We ran HSE06 at r2SCAN's lattice on C on Si's site next to Hf on Si's site in beta-Si3N4 [P63/m] (charge +1, C1 symmetry, local vibrational mode: the 2nd highest of 3) and found that its harmonic vibrational frequency is 1317 cm^-1.
When CHNH(ads) → CH(ads) + NH(ads) on Al3Ti(110) with Al termination is calculated with RPBE//rev-vdW-DF2 (remark: not checked against measurements), the ΔE of reaction with adsorbates at infinite separation is -0.99 eV.
When the point defect P_{O} in corundum (Al2O3) (charge -1, atom: O with 4 Al at 1.79 to 2.16 Å, 2.8 Å from the defect) is calculated with r2SCAN ΔSCF (remark: such values missed their lab check), the change in oxygen 1s binding energy from its perfect-crystal value is -1.13 eV, the initial-state term of ΔEB(O 1s) (defective minus perfect crystal) is -0.92 eV and the core-hole screening component of the oxygen 1s XPS chemical shift vs. the defect-free crystal is -0.21 eV.
We ran r2SCAN+rVV10 on rev-vdW-DF2 geometries on an ordered monolayer of the carboxylic acid C19H38O2 (R-COOH → RCOO* + ½ H2, R = octadecyl) on clean Cu(100) (remark: this kind of calculation missed its lab check) and found that its grafting density σ with minimum energy per molecule (σ = 3.94, 4.51 or 5.26) is 3.94 molecules/nm².
We ran PBEsol on rescaled r2SCAN geometries on interstitial F in Ni3Si [Pm-3m] (most stable site, F next to 1 Si and 3 Ni, F taken from F2 gas) (remark: not checked against measurements) and found that its dissolution energy neglecting zero-point vibrations is 1.96 eV and its solution energy with zero-point vibrational energy (ZPVE) evaluated at the r2SCAN level is 2.01 eV.
When the point defect Os_{Zr} in monoclinic ZrO2 (total spin moment of 0 μB in the -2 charge state and 1 μB in the -3 charge state, with a metastable structure in the -2 charge state) is calculated with r²SCAN (remark: a lower electronic state was found; one charge is never the lowest (negative U); such values missed their lab check), the PL FWHM (0 K, electron capture, initial charge -2) is 0.48 eV.
When the point defect F_{i} in 4H-SiC (4H polytype, charge -1, atom: F with 3 Si at 1.87 Å and 6 C at 2.26 to 2.29 Å, part of the defect) is calculated with HSE06 ΔSCF on r2SCAN geometries (remark: such values missed their lab check, which had only other elements), the ΔEB(F 1s) relative to F_C (q = +1) is -2.78 eV.
When tetragonal (P42/nmc) HfO2 with Al on 6.25% of the cation sites and P on 6.25% of the cation sites (stress-free, one quasi-random Hf28Al2P2O64 cell) is calculated with r2SCAN+rVV10 (remark: this method missed its lab check; the tetragonal cell is distorted, and is tetragonal only on average), the mean static relative permittivity at constant strain is 26.4, the minimum principal value of the static relative permittivity tensor at fixed strain is 18.8, the intermediate principal component of the static permittivity tensor (clamped) is 28.3 and the ε_max^S (static, largest principal value) is 32.0.
When the gas-phase abstraction Al(CH3CH(CH3)O)(CH3)2 + OH → Al(CH3C(CH3)O)(CH3)2 + H2O is calculated with PBE0-D3(BJ)//ωB97X-D3(BJ), the enthalpy of reaction at 298 K is -111.2 kJ mol⁻¹.
When Ga on Sn's site in free-standing monolayer 1T-SnSe2 is calculated with r2SCAN+rVV10 + SOC (remark: such values missed their lab check), the (2+/+) double donor level above the valence band is -0.17 eV, the (2+/+) double donor level below the conduction band is 1.25 eV, the position of the +2/+1 defect transition level relative to E_vac is -6.47 eV, the (+/−) transition level above the valence band is 0.42 eV, the (+/−) transition level below the conduction band is 0.66 eV and the position of the +1/-1 defect transition level relative to E_vac is -5.88 eV.
When a single gas-phase pair of neutral Pd and Pb atoms (zero of energy at infinitely separated atoms, lowest electronic state obtained) is calculated with scalar-relativistic PBE0 (remark: not checked against measurements), the interaction potential at an internuclear distance of 0.9 Å is 498.5 eV, the interaction potential at an internuclear distance of 1 Å is 317.4 eV and the interaction potential at an internuclear distance of 1.1 Å is 205.5 eV.
We ran PBEsol ΔSCF on r2SCAN+rVV10 geometries on a C atom (in C4F5; bonded to 2 F and C, and to C of the surface) of reacted hexafluorobutadiene (split into C5H3F5 (with CH3 from the slab, with no bond to the surface) and F (on Si)) on amorphous SiO2 with a surface Si-CH3 density of 4.1 nm⁻² (θ = 0.69 nm⁻²) (remark: not checked against measurements; one small patch, and a learned potential made the glass; other products may be lower) and found that its C 1s CLS vs. the C site with 2 F and one C as bonded neighbors in gas-phase C4F6 is -0.41 eV.
When the aqueous half-reaction [CoF(H2O)5]²⁺ + e⁻ ⇌ [CoF(H2O)5]⁺ is calculated with r2SCAN-D4/SMD//B3LYP-D4 with 12 explicit outer waters (remark: the method's mean absolute error on like measurements is 0.30 V), the standard-state reduction potential referenced to SHE is 1.05 V.
When a surface Zn atom (bonded to 3 O, and to S of the adsorbate; 1.3 Å below the adsorbate-free surface's top heavy atom; one of 2 alike) beside the adsorbed product of the step OH* + EtSH → SEt* + H2O on hydroxylated w-ZnO(0001) with a bridging OH coverage of 5.6 nm⁻² (θ = 0.92 nm⁻²) is calculated with r2SCAN ΔSCF on r2SCAN+rVV10 geometries (remark: its lab check passed, but had no case like this; the slab has an unscreened polarization field; the slab's own field lowers the top's lines by roughly 0.2 eV against the substrate's; its calibration, in a metal, may not carry over; the product may have lower forms), the Zn 2p3/2 XPS binding energy referred to the vacuum level of the surface before adsorption and calibrated to a single measured peak is 1024.42 eV.
We ran ωB97M-V/C-PCM//B3LYP-D4 on the aqueous cleavage of the Si-N bond of Si(NH2)3-NH2 (a cluster model of silicon nitride) by H2O2 (keeping its O-O bond) (1 M etchant, 3 more waters treated explicitly, associative channel) (remark: this method missed its lab check; the change with temperature is unreliable; ωB97M-V's Si-N barriers are far below those from measured etch rates) and found that its log10 k (Eyring, per bond, k in s⁻¹, 80 °C, 1 M etchant) is 2.9.
When zinc blende Zn0.67Mg0.33O with Na on 4.17% of the cation sites and compensating vacancies on 2.08% of the O sites (stress-free, one quasi-random Zn30Mg16Na2O47 cell) is calculated with r2SCAN+rVV10, the effective coordination number (ECN) of O is 3.9 and the average bond distance of O to its bonded neighbors is 1.966 Å.